Calculations on LaAlSe$_{2}$ (Pmn2$_{1}$) with r2SCAN yield a volume of 24.5 Å³/atom.
Calculations on Ba3Bi2 (P-3m1) with r2SCAN yield a volume of 47.0 Å³/atom.